DFT results

Cu₃In₂Sn₃ (space group R3̄m, rhombohedral) was studied in HSE (remark: doubtful: it relaxed to a cell whose proportions differ from the given one's by over 8%), where its volume equals 20.9 Å³ per atom.
PbReF₆ (space group R3̄m, rhombohedral) was studied in GGA-PBEsol, where its energy of formation equals -2.12 eV per atom.
GdAuCu4 (space group F-43m) was studied in MACE-MPA-0 (machine-learned potential), where its volume equals 15.4 Å³ per atom.
MgLa₂CrO₆ (space group R3̄, rhombohedral) ((0001)-plane biaxial strain: +1.6%, cell clamped out of plane) was studied in GGA-PBEsol, where its net moment equals 0.20 μB per atom.
In experiments on CdSnO3 (R-3), the band gap is 3.07 eV (ilmenite). ilmenite cadmium metastannate (space group R3̄, rhombohedral) was studied in M08-SO, where its calculated band gap equals 5.63 eV.
HfNb₂P (space group Cmcm, orthorhombic) (P = 15 GPa) was studied in GGA-PBEsol, where its volume equals 15.8 Å³ per atom.
Within r²SCAN, Ba2SrLu4O9 (space group R32) (at 15 GPa) is found to have a change in volume of -9.699 %.
Within r²SCAN+rVV10, NbMn2S6 (space group C2/m) is found to have a density of states within about 0.2 eV of the Fermi level of 0.327 states/eV per atom, a spin polarisation near the Fermi level of -61.03 %, a shear modulus (Hill average) of 27.71 GPa, a Young's modulus (Hill average) of 67.63 GPa, a largest spin moment on one atom of 2.876 μB and a Poisson's ratio (Hill average) of 0.220.
Within r²SCAN, CoCu₆ (space group Fmmm, orthorhombic) is found to have a density of states within about 0.2 eV of the Fermi level of 0.397 states/eV per atom, a spin polarisation near the Fermi level of -25.73 % and a largest spin moment on one atom of 1.961 μB.
Within HSE, IrPd₈ (space group I4/mmm, tetragonal) is found to have an energy of formation of 0.07 eV per atom.
Fe₂NiB (space group I4̄, tetragonal) (uniaxial strain ε = +4.5% along [100]) was studied in HSE, where its calculated band gap equals 0.00 eV.
Co₈Pd₃ (space group C2/m, monoclinic) was studied in GGA-PBEsol, where its density equals 10.24 g/cm³, its mean distance to the nearest neighbour equals 2.507 Å, its lattice constant a equals 8.033 Å, its lattice constant b equals 3.601 Å, its lattice constant c equals 9.222 Å and its β of the conventional cell equals 105.9 °.